When the (100) facet of ordered Hf0.5Ti0.5O2 in I-4m2 (7.8 Å film) is calculated with PW91 (remark: doubtful: it includes the strain energy of another functional's geometry), the surface energy is 0.66 J/m². When the (100) surface of β-Ga2O3 in C2/m (12.1 Å film) is calculated with rSCAN (remark: doubtful: it includes the strain energy of another functional's geometry), the surface energy is 0.76 J/m². When the (11-20) surface of PbSnTe3 in R3m (8.7 Å film) is calculated with DFT (PBE), the surface energy is 0.15 J/m². We ran PET-MAD-S 1.6+D3(BJ) (machine-learned potential) on the (100) facet of scandium aluminum nitride (Sc5AlN6) in C2/m (20.1 Å film) and found that its surface energy is 1.68 J/m². We ran MACE-MPA-0+D3(BJ) (machine-learned potential) on the (100) surface of GaAl4Sb5 in Imm2 (8.7 Å film) and found that its surface energy is 0.71 J/m². We ran DFT (PBEsol) on the (11-20) facet of Pt-Ni-Cu-Al compound PtNiCuAl2 in P3m1 (8.1 Å film) and found that its surface energy is 1.69 J/m². When the (10-10) facet of W-Mo compound W2Mo in P-3m1 (15.4 Å film) is calculated with EAM (force field), the surface energy is 2.99 J/m². We ran DFT (PBE) on the (110) facet of Co-Pt-Ni-Al compound CoPtNiAl3 in C2/m (4.9 Å film) and found that its surface energy is 1.61 J/m². We ran DFT (PBEsol) on the (10-10) facet of Li-Ag compound LiAg in R-3m (5.1 Å film) (remark: doubtful: it includes the strain energy of another functional's geometry) and found that its surface energy is 0.85 J/m². When the (110) facet of W-Mo compound W4Mo3 in I4/mmm (6.7 Å film) is calculated with r2SCAN meta-GGA, the surface energy is 3.43 J/m². We ran DFT (PBEsol) on the (110) facet of Ni-Au-Al compound Ni2Au3Al3 in P4mm (4.6 Å film) and found that its surface energy is 1.09 J/m². In experiments on GaAs (zinc-blende, F-43m), the surface energy is 0.86 J/m² ((110) face). We ran WC on the (110) facet of SC16 GaAs (4.9 Å film) (remark: doubtful: it includes the strain energy of another functional's geometry) and found that its surface energy is 0.64 J/m². When the (11-20) facet of ordered Mg0.25Cd0.25Zn0.5S in P3m1 (4.0 Å film) is calculated with DFT (PBE), the surface energy is 0.31 J/m². We ran DFT-LDA on the (001) facet of ordered NiGe0.5Si0.5 in P21 (13.7 Å film) and found that its surface energy is 1.02 J/m². When the (100) facet of ordered Cd0.5Hg0.5Te in Pmn21 (4.6 Å film) is calculated with TPSS (remark: doubtful: it includes the strain energy of another functional's geometry), the surface energy is 0.08 J/m². We ran DFT (PBEsol) on the (100) surface of AgAl5 in C2/m (14.1 Å film) and found that its surface energy is 0.94 J/m². When the (001) surface of anhydrite (CaSO4) in Cmcm (3.5 Å film) is calculated with PET-OMAD-S (machine-learned potential), the surface energy is 0.40 J/m². We ran DFT (PBE) on the (100) facet of ordered Ga0.2Al0.8P in Imm2 (7.8 Å film) and found that its surface energy is 0.87 J/m². We ran EAM (force field) on the (100) surface of FeCoNi in I4mm (6.1 Å film) and found that its surface energy is 2.02 J/m². When the (11-20) facet of strontium gallium aluminum arsenide (SrGaAl2As) in P3m1 (4.2 Å film) is calculated with DFT-LDA (remark: doubtful: it includes the strain energy of another functional's geometry), the surface energy is 0.78 J/m². We ran DFT (PBE) on the (001) facet of hafnium tantalum carbide (Hf2TaC3) in I4/mmm (6.8 Å film) (remark: doubtful: it includes the strain energy of another functional's geometry) and found that its surface energy is 1.74 J/m². When the (10-10) facet of 1T-PtTe2 (10.5 Å film) is calculated with WC (remark: doubtful: it includes the strain energy of another functional's geometry), the surface energy is 0.70 J/m². When the (10-10) surface of Co2PtSi6 in P-3m1 (13.2 Å film) is calculated with DFT (PBEsol), the surface energy is 1.85 J/m². We ran DFT (PBEsol) on the (100) facet of lithium aluminum gallium oxide (Li3AlGa2O6) in C2/m (12.6 Å film) and found that its surface energy is 2.24 J/m². When the (010) surface of Sc2TiSiO7 in Cm (13.2 Å film) is calculated with DFT (PBE), the surface energy is 1.16 J/m². When the (110) facet of Mn-Au-Zn compound MnAuZn2 in P4/mmm (3.9 Å film) is calculated with PET-OMat-S (machine-learned potential), the surface energy is 1.00 J/m². When the (100) facet of CrB-type CaSi in Cmcm (4.5 Å film) is calculated with DFT-LDA (remark: doubtful: it includes the strain energy of another functional's geometry), the surface energy is 1.17 J/m². We ran PET-OMat-S (machine-learned potential) on the (11-20) facet of NaSbSSe in R3m (10.2 Å film) and found that its surface energy is 0.32 J/m². We ran DFT-LDA on the (100) facet of indium gallium aluminum arsenide (In2GaAl3As6) in C2/m (6.8 Å film) and found that its surface energy is 0.66 J/m². When the (10-10) facet of 6H-ZnS (11.1 Å film) is calculated with PET-OMAD-S (machine-learned potential), the surface energy is 0.86 J/m². We ran DFT (PBEsol) on the (110) facet of Co-Cu-Al compound CoCuAl in F-43m (7.7 Å film) and found that its surface energy is 0.75 J/m². When the (110) facet of Fe-Co compound FeCo4 in I4/mmm (5.3 Å film) is calculated with EAM (force field), the surface energy is 2.00 J/m².